Calculated properties

Within TM, a (001)-oriented surface of monoclinic NiCo₂Se₄ (film thickness 5.3 Å) (remark: doubtful: it includes the strain energy of another functional's geometry) is found to have a specific surface energy of 0.91 J m-2.
Within HSE06, orthorhombic ordered Zr₃Se₀.₅S₁.₅ [Amm2] is found to have a calculated energy band gap of 0.00 eV.
MgZrIrAl [F-43m] was studied in TASK, where its calculated maximum gap around the Fermi energy equals 1.577 eV and its calculated occupied-unoccupied gap equals 1.577 eV.
Within r²SCAN, a neutral Al vacancy (next to 8 Ag and 4 Al) in Ag5Al3 [Cm] (32-atom cell) is found to have a mean radial displacement of the defect's first coordination shell (positive outward) of -0.014 Å and a maximum change in position of a host atom of 0.076 Å.
Within r2SCAN+D3(BJ), monoclinic B₅As₃Sb₂ [C2] is found to have a volume of 15.1 A^3/atom.
Within HSE06, cubic Li₉NS₃ [Pm3̄m] is found to have a calculated maximum gap around the Fermi energy of 3.511 eV and a calculated occupied-unoccupied gap of 3.511 eV.
Within MACE-MPA-0 (machine-learned potential), Ge substituting for Pd in cubic VPd₃ [Pm3̄m] (1 out of 24) is found to have a substitution energy E_sub of 0.03 eV.
tetragonal CuAuLi₈ [I4₁/a] was studied in r2SCAN+SOC, where its E_f equals -0.14 eV/atom.
Within r²SCAN, a (101̄0)-oriented surface of hexagonal Pd₆SnTe₂ [P6̄2m] (film thickness 19.3 Å) (remark: doubtful: it includes the strain energy of another functional's geometry) is found to have a specific surface energy of 0.67 J m-2.
Within DSH, Br substituting for Cl (site 6 of 6) in AlICl6 [P21] (1 in 24) is found to have a calculated maximum gap around the Fermi energy of 4.806 eV and a calculated occupied-unoccupied gap of 4.806 eV.
The (10-10) surface of Y2Ir3Ga [P63/mmc] (14.2 Å film) was studied in HISS (remark: doubtful: it includes the strain energy of another functional's geometry), where its specific surface energy equals 2.09 J m-2.
hexagonal GdPdTl [P6̄2m] was studied in HISS, where its calculated energy band gap equals 0.00 eV.
A (100)-oriented surface of tetragonal SrPtAgGa₂ [P4/nmm] (film thickness 6.6 Å) was studied in PET-OMat-S (machine-learned potential), where its specific surface energy equals 0.73 J m-2.
The (001) surface of Ti2V3C4 [C2/m] (19.0 Å film) was studied in vdW-DF3-opt1 (remark: doubtful: it includes the strain energy of another functional's geometry), where its specific surface energy equals 2.56 J m-2.
monoclinic MgIrP [P2₁/c] was studied in r²SCAN, where its E_f equals -0.69 eV/atom.
Within r2SCAN+rVV10, the neutral Ge vacancy in orthorhombic Ti₃Pt₃GeSi₂ [Imm2] (pure-element reservoirs, 36-atom supercell) is found to have a formation energy of 4.31 eV.
A (100)-oriented surface of monoclinic FePd₂Ni₆ [C2/m] (film thickness 10.2 Å) was studied in MS-PBEl, where its E_vac − EF equals 4.36 eV.
The neutral Li interstitial in triclinic PtInF₆ [P1̄] (supercell size: 32 atoms) was studied in HSE06, where its near-Fermi-level density of states (DOS, window half-width ≈ 0.4 eV) equals 0.298 states/eV per atom.
Within GGA-PBEsol, Cu substituting for Ag in SrAg2GaSn [I4mm] (1 in 10) is found to have a substitution energy E_sub of 0.18 eV.
Within vdW-DF2, Co substituting for Ni (site 3 of 5) in rhombohedral FePtNi₅ [R3m] (20% Co doping) is found to have a near-Fermi-level density of states (DOS, window half-width ≈ 0.4 eV) of 1.159 states/eV per atom, a near-EF spin polarization of -62.11 %, a total spin moment ms of the cell of 7.088 μB and a maximum local spin moment of 2.599 μB.
The (110) surface of MgCu5 [C2/m] (10.0 Å film) was studied in MS0, where its near-Fermi-level density of states (DOS, window half-width ≈ 0.2 eV) equals 0.343 states/eV per atom.
monoclinic Ni₃PdTi₄ [Cm] was studied in GGA-PBEsol, where its Ni–neighbour distance averaged over the 11 closest atoms equals 2.635 Å and its Pd–neighbour distance averaged over the 11 closest atoms equals 2.647 Å.
Hf substituting for V in Ta5VSn2 [P-4m2] (1 in 4) was studied in r2SCAN+SOC, where its substitution energy E_sub equals -0.15 eV.
Within SevenNet-l3i5 (machine-learned potential), trigonal Ti₃Co₂Cu [P3̄m1] is found to have an E_f of -0.33 eV/atom.
The (11-20) surface of KZnP [P63/mmc] (4.0 Å film) was studied in HSE06, where its E_vac − E_CBM equals 1.31 eV.
Within optPBE-vdW, neutral antisite Al on the Ga sublattice (4-fold site) in tetragonal Ba₂ZnGa₃Al₄ [P4̄m2] (supercell size: 30 atoms) is found to have a near-Fermi-level density of states (DOS, window half-width ≈ 0.4 eV) of 0.302 states/eV per atom.
Pt substituting for Cu in hexagonal Cu₃Sn [P6₃/mmc] (5.56% Pt doping) was studied in r²SCAN, where its near-Fermi-level density of states (DOS, window half-width ≈ 0.4 eV) equals 0.272 states/eV per atom.
hexagonal Sc₃Pt₂Ag₃ [P6̄2m] was studied in rev-vdW-DF2 (remark: doubtful: it includes the strain energy of another functional's geometry), where its E_f equals -0.73 eV/atom.
monoclinic Sr₄Al₂Ge₂BiAs [Pm] was studied in r²SCAN, where its volume equals 31.7 A^3/atom.
Pt substituting for Cu in trigonal Sc₃Cu₃SiGe₂ [P31m] (1 out of 9) was studied in mBEEF, where its near-Fermi-level density of states (DOS, window half-width ≈ 0.4 eV) equals 0.275 states/eV per atom.
Within HSE06, a neutral S vacancy (site 2 of 4) in Sc5S7 [C2/m] (36-atom cell, Sc-rich) (remark: doubtful: it includes the strain energy of another functional's geometry) is found to have a formation energy of 0.69 eV.
A (001)-oriented surface of orthorhombic AuAg [Pmma] (film thickness 10.0 Å) was studied in r²SCAN, where its E_vac − EF equals 4.93 eV.